DFT results

With HSE06+D3(BJ), we obtain for BiSbSeTe₂ (P2/m) (+0.75% [010] uniaxial strain) a calculated Eg^dir of 0.183 eV, a strain energy of 0.345 meV atom⁻¹ and a σ (uniaxial, tension positive) of 0.506 GPa. With DFT-r2SCAN, we obtain for BaSrAl₂Ga₂O₈ (P-3) (+1% (0001) biaxial strain, out-of-plane dimension fixed) a strain energy of 2.417 meV atom⁻¹ and an average in-plane stress (tensile positive) of 2.690 GPa. Calculations on 2H-CrS2 (P63/mmc) (+3.6% shear strain between [11-20] and [0001]) with HSE06+D3 (remark: without LO-TO splitting) yield a highest phonon wavenumber at q = 0 (without LO–TO splitting) of 555 cm^-1. Calculations on BaSr₄N₂Se₂ (C2/m) with MACE-MPA-0 (machine-learned potential) yield an enthalpy of formation of -1.11 eV/atom.